DFT results

Calculations on Pnnm NiSb2(010) on Fm-3m Li3Sb(110) with r2SCAN+rVV10 (remark: this method failed a lab check: work of separation) yield an ideal work of separation of 0.949 J m-2.